{"formula": "Na2Mg2NiGa4Al18Ti2O41", "sg": "Cm", "xc": "DFT (r2SCAN)", "mean atomic volume [Å^3/atom]": 10.0}